- α-cristobalite SiO2(101) with 4.9 single silanols per nm², band of the antisymmetric C-H stretch of CH2 bonded to C and O (the lower in wavenumber of 2 such; one mode per cell) at the reacting site after the step O-HfCl3* + glycol → O-HfCl2(OCH2CH2OH)* + HCl (earlier: HfCl4 binds at O-H and loses Cl as HCl), 1.6 nm² cell: r²SCAN+rVV10 (remark: the product may have lower forms) bond length averaged over the stretching bonds 1.096 Å, interatomic force constant along the bond axis, from the Cartesian Hessian 29.2 eV/Å²